Crystal  Symmetry  Functional  Result
RhTiTe4  C2/m  r2SCAN+rVV10  V_zz at the Rh nucleus 3.66 ×10²¹ V/m²; EFG asymmetry (Rh) 0.07; V_zz at the Ti nucleus -3.93 ×10²¹ V/m²; EFG asymmetry (Ti) 0.12; magnitude of C_Q(Ti) 23.5 MHz; position of the highest-frequency peak in the titanium NQR spectrum 5.02 MHz
C22H34N2Ni2O20  P-1  r2SCAN+rVV10  V_zz at the N nucleus -2.99 ×10²¹ V/m²; EFG asymmetry (N) 0.89; magnitude of C_Q(N) 1.48 MHz; position of the highest-frequency peak in the nitrogen NQR spectrum 1.44 MHz
NbNi2S3  P21/m  r2SCAN+rVV10  V_zz at the Nb nucleus -5.88 ×10²¹ V/m²; EFG asymmetry (Nb) 0.58; magnitude of C_Q(Nb) 45.5 MHz; position of the highest-frequency peak in the niobium NQR spectrum 7.37 MHz
ZrMoSb4  Cm  r2SCAN  V_zz at the Zr nucleus -3.66 ×10²¹ V/m²; EFG asymmetry (Zr) 0.54; magnitude of C_Q(Zr) 15.6 MHz; position of the highest-frequency peak in the zirconium NQR spectrum 4.44 MHz; V_zz at the Mo nucleus -8.11 ×10²¹ V/m²; EFG asymmetry (Mo) 0.60
CsUNpO6  Imma  r2SCAN+U  V_zz at the Cs nucleus -0.43 ×10²¹ V/m²; EFG asymmetry (Cs) 0.85; magnitude of C_Q(Cs) 0.036 MHz; position of the highest-frequency peak in the cesium NQR spectrum 0.007 MHz
Y2CoIr3Si4  P-4m2  r2SCAN  V_zz at the Y nucleus 4.48 ×10²¹ V/m²; EFG asymmetry (Y) 0.14; V_zz at the Co nucleus -4.79 ×10²¹ V/m²; EFG asymmetry (Co) 0.00; magnitude of C_Q(Co) 48.7 MHz; position of the highest-frequency peak in the cobalt NQR spectrum 10.4 MHz
K2CrF8  C2/m  r2SCAN  V_zz at the K nucleus -1.49 ×10²¹ V/m²; EFG asymmetry (K) 0.44; magnitude of C_Q(K) 2.18 MHz; position of the highest-frequency peak in the potassium NQR spectrum 1.12 MHz; V_zz at the Cr nucleus 10.0 ×10²¹ V/m²; EFG asymmetry (Cr) 0.10
BaZnSb2  I4/mmm  r2SCAN+rVV10  V_zz at the Zn nucleus -1.33 ×10²¹ V/m²; EFG asymmetry (Zn) 0.00; magnitude of C_Q(Zn) 3.91 MHz; position of the highest-frequency peak in the zinc NQR spectrum 1.17 MHz
ZrCoAl  Pnma  r2SCAN  V_zz at the Zr nucleus 4.99 ×10²¹ V/m²; EFG asymmetry (Zr) 0.37; magnitude of C_Q(Zr) 21.2 MHz; position of the highest-frequency peak in the zirconium NQR spectrum 6.21 MHz; V_zz at the Co nucleus 5.05 ×10²¹ V/m²; EFG asymmetry (Co) 0.97
LaPdCuGa2  I-4m2  r2SCAN  V_zz at the La nucleus 0.25 ×10²¹ V/m²; EFG asymmetry (La) 0.00; magnitude of C_Q(La) 1.24 MHz; position of the highest-frequency peak in the lanthanum NQR spectrum 0.267 MHz; V_zz at the Pd nucleus 5.27 ×10²¹ V/m²; EFG asymmetry (Pd) 0.00
Cs2PdClF3  Amm2  r2SCAN  V_zz at the Cs nucleus 7.14 ×10²¹ V/m²; EFG asymmetry (Cs) 0.34; magnitude of C_Q(Cs) 0.592 MHz; position of the highest-frequency peak in the cesium NQR spectrum 0.125 MHz; V_zz at the Cl nucleus 18.9 ×10²¹ V/m²; EFG asymmetry (Cl) 0.04
Y2MnCoSi2  P-4m2  r2SCAN  V_zz at the Co nucleus -2.87 ×10²¹ V/m²; EFG asymmetry (Co) 0.00; magnitude of C_Q(Co) 29.1 MHz; position of the highest-frequency peak in the cobalt NQR spectrum 6.24 MHz; V_zz at the Si nucleus -1.34 ×10²¹ V/m²; EFG asymmetry (Si) 0.07
Y4RhBr5  C2/m  r2SCAN+rVV10  V_zz at the Rh nucleus -8.07 ×10²¹ V/m²; EFG asymmetry (Rh) 0.99
La2Pt4GaGe3  P-4m2  r2SCAN  V_zz at the La nucleus 3.70 ×10²¹ V/m²; EFG asymmetry (La) 0.58; magnitude of C_Q(La) 18.4 MHz; position of the highest-frequency peak in the lanthanum NQR spectrum 3.81 MHz; V_zz at the Ga nucleus -4.62 ×10²¹ V/m²; EFG asymmetry (Ga) 0.00
Y2ScRh5Si2  P4/mbm  r2SCAN  V_zz at the Y nucleus -4.36 ×10²¹ V/m²; EFG asymmetry (Y) 0.97; V_zz at the Sc nucleus -0.37 ×10²¹ V/m²; EFG asymmetry (Sc) 0.00; magnitude of C_Q(Sc) 1.98 MHz; position of the highest-frequency peak in the scandium NQR spectrum 0.423 MHz
KAgFe2Cl8  P-3m1  r2SCAN+U+rVV10  V_zz at the K nucleus -1.50 ×10²¹ V/m²; EFG asymmetry (K) 0.00; magnitude of C_Q(K) 2.19 MHz; position of the highest-frequency peak in the potassium NQR spectrum 1.09 MHz; V_zz at the Ag nucleus 0.43 ×10²¹ V/m²; EFG asymmetry (Ag) 0.64
CsRh3S5  C2/m  r2SCAN  V_zz at the Cs nucleus -11.0 ×10²¹ V/m²; EFG asymmetry (Cs) 0.48; magnitude of C_Q(Cs) 0.912 MHz; position of the highest-frequency peak in the cesium NQR spectrum 0.191 MHz
Cs3Rb2US6  C2/m  r2SCAN+rVV10  V_zz at the Rb nucleus 5.43 ×10²¹ V/m²; EFG asymmetry (Rb) 0.32; magnitude of C_Q(Rb) 17.5 MHz; position of the highest-frequency peak in the rubidium NQR spectrum 8.91 MHz
KNa2PuBr6  R3  r2SCAN+U  V_zz at the K nucleus 0.55 ×10²¹ V/m²; EFG asymmetry (K) 0.16; magnitude of C_Q(K) 0.806 MHz; position of the highest-frequency peak in the potassium NQR spectrum 0.405 MHz
K2TlSnCl5  Cmc21  r2SCAN+rVV10  V_zz at the Tl nucleus 9.92 ×10²¹ V/m²; EFG asymmetry (Tl) 0.45; V_zz at the Sn nucleus -9.97 ×10²¹ V/m²; EFG asymmetry (Sn) 0.50
CaScPd2Al4  Amm2  r2SCAN  V_zz at the Ca nucleus 2.34 ×10²¹ V/m²; EFG asymmetry (Ca) 0.92; magnitude of C_Q(Ca) 2.31 MHz; position of the highest-frequency peak in the calcium NQR spectrum 0.450 MHz; V_zz at the Sc nucleus -3.26 ×10²¹ V/m²; EFG asymmetry (Sc) 0.94
LiCeIBr4  C2/m  r2SCAN+rVV10  V_zz at the Li nucleus 0.023 ×10²¹ V/m²; EFG asymmetry (Li) 0.67; magnitude of C_Q(Li) 0.022 MHz; position of the highest-frequency peak in the lithium NQR spectrum 0.012 MHz; V_zz at the Ce nucleus -8.48 ×10²¹ V/m²; EFG asymmetry (Ce) 0.88
Ba2In7Sn  P-4m2  r2SCAN  V_zz at the Ba nucleus 1.93 ×10²¹ V/m²; EFG asymmetry (Ba) 0.43; magnitude of C_Q(Ba) 11.0 MHz; position of the highest-frequency peak in the barium NQR spectrum 5.66 MHz; V_zz at the Sn nucleus -14.0 ×10²¹ V/m²; EFG asymmetry (Sn) 0.00
kotulskite (PdTe)  -  r2SCAN  V_zz at the Te nucleus 1.79 ×10²¹ V/m²; EFG asymmetry (Te) 0.00
Zr4Fe4Si7  I4/mmm  r2SCAN  V_zz at the Fe nucleus 2.72 ×10²¹ V/m²; EFG asymmetry (Fe) 0.93
SrBiMn2O6  Cm  r2SCAN+U  V_zz at the Sr nucleus -2.16 ×10²¹ V/m²; EFG asymmetry (Sr) 0.07; magnitude of C_Q(Sr) 15.9 MHz; position of the highest-frequency peak in the strontium NQR spectrum 2.65 MHz; V_zz at the Bi nucleus -22.0 ×10²¹ V/m²; EFG asymmetry (Bi) 0.30
YPuO2Te  I4mm  r2SCAN  V_zz at the Te nucleus -2.44 ×10²¹ V/m²; EFG asymmetry (Te) 0.43
C6H4ClN3O5  P21/c  r2SCAN+rVV10  V_zz at the Cl nucleus 37.7 ×10²¹ V/m²; EFG asymmetry (Cl) 0.23; magnitude of C_Q(Cl) 74.5 MHz; position of the highest-frequency peak in the chlorine NQR spectrum 37.6 MHz
Sr2Pd4Ga3Si  P-4m2  r2SCAN  V_zz at the Sr nucleus 0.10 ×10²¹ V/m²; EFG asymmetry (Sr) 0.70; magnitude of C_Q(Sr) 0.741 MHz; position of the highest-frequency peak in the strontium NQR spectrum 0.119 MHz; V_zz at the Si nucleus -2.30 ×10²¹ V/m²; EFG asymmetry (Si) 0.00
LiCu2P2  I4/mmm  r2SCAN  V_zz at the Li nucleus -0.01 ×10²¹ V/m²; V_zz at the Cu nucleus -0.81 ×10²¹ V/m²; EFG asymmetry (Cu) 0.00; magnitude of C_Q(Cu) 4.32 MHz; position of the highest-frequency peak in the copper NQR spectrum 2.16 MHz; V_zz at the P nucleus 5.05 ×10²¹ V/m²
BaMgB2O5  P21/c  r2SCAN  V_zz at the Ba nucleus 10.7 ×10²¹ V/m²; EFG asymmetry (Ba) 0.80; magnitude of C_Q(Ba) 61.3 MHz; position of the highest-frequency peak in the barium NQR spectrum 33.8 MHz; V_zz at the Mg nucleus 1.90 ×10²¹ V/m²; EFG asymmetry (Mg) 0.46
La2IrZn3Ga4  P-4m2  r2SCAN  V_zz at the La nucleus -3.88 ×10²¹ V/m²; EFG asymmetry (La) 0.01; magnitude of C_Q(La) 19.3 MHz; position of the highest-frequency peak in the lanthanum NQR spectrum 4.15 MHz